1. amorphous SiO2 with 4.1 OH per nm², reaction O-H* + WCl5 → O-WCl4* + HCl at a full inhibitor layer of bis(dimethylamino)dimethylsilane (bound by SiMe2(NMe2)2 + H* → SiC4H12N* + C2H7N; 2.1 per nm²), 1.45 nm² cell, gas at 10 Pa: transition-state theory on r2SCAN+rVV10 (remark: not checked against measurements; one patch of a glass that a learned potential made; the slab has a lower form; with estimated vibrations) −kB d ln k_des/d(1/T) of the gaseous product at 400 °C 0.34 eV, log10 A (s⁻¹) for desorption of the gaseous product at 400 °C 15.6, decadic logarithm of the rate constant for release of the gaseous product from the surface in s⁻¹ at 400 °C 13.0